First-principles data

Compound; Symmetry; Method; Constant-volume specific heat (Cv, 298 K) [J g⁻¹ K⁻¹]
ordered Sr₀.₂₅Ca₀.₇₅O; Pm3̄m; r2SCAN meta-GGA; 0.632
CrPSe₂S₂; C2/m; r²SCAN+rVV10; 0.430
RbZn(HSeO3)2Br; P2/c; r2SCAN meta-GGA; 0.475
InFeCu₂S₄; I4̄2m; r2SCAN meta-GGA; 0.426
Zn2MoO4(TeO3); P21; r2SCAN meta-GGA; 0.452
C₂₀H₂₀CoN₂O₈; P1̄; r²SCAN+rVV10; 1.01
HoHO; F-43m; r2SCAN meta-GGA; 0.252
AuAsO₄; C2/c; r2SCAN meta-GGA; 0.319
GaInZnSeS₃; P1; r2SCAN meta-GGA; 0.375
MgSr₂SbAs; Cmc2₁; r²SCAN+rVV10; 0.302
MnAl2O4 spinel; Fd-3m; r²SCAN+U; 0.696
NbOI₂; C2; r²SCAN+rVV10; 0.249
BiCr₃B₄O₁₂; R32; r²SCAN+U; 0.512
AsSeS; P2₁; r²SCAN+rVV10; 0.372
MgCaO₂; Pmmn; r2SCAN meta-GGA; 0.829
NbLaO₄; P2/c; r2SCAN meta-GGA; 0.394
AlGaO₃; R32; r2SCAN meta-GGA; 0.591
MgTeO₄; P2/c; r2SCAN meta-GGA; 0.491
vacancy-ordered double perovskite ZrRb₂Cl₆; Fm3̄m; r²SCAN+rVV10; 0.448
AlAg₂BSe₄; I4̄; r2SCAN meta-GGA; 0.314
LiInSiO4; Pnma; r2SCAN meta-GGA; 0.572
GaZn₃B₆PO₁₂; R3m; r2SCAN meta-GGA; 0.588
Al₂GeBr₈; C2/m; r²SCAN+rVV10; 0.336
alpha-Zn₃P₂O₈; -; r2SCAN meta-GGA; 0.566
Sr₄CN₄; Pnma; r2SCAN meta-GGA; 0.438
Cs₃BAs₂; C2/c; r²SCAN+rVV10; 0.246
SrGeOSe₂; P2₁2₁2₁; r2SCAN meta-GGA; 0.330
SrBiO₅N; Cm; r2SCAN meta-GGA; 0.370
InAgTeSe; I2₁2₁2₁; r²SCAN+rVV10; 0.225
ordered Sr₀.₅Ca₀.₅O; I4₁/amd; r2SCAN meta-GGA; 0.545
Mg2B2O5; P-1; r2SCAN meta-GGA; 0.901
Fe₃O₁₀P₂; P2₁/c; r²SCAN+U; 0.653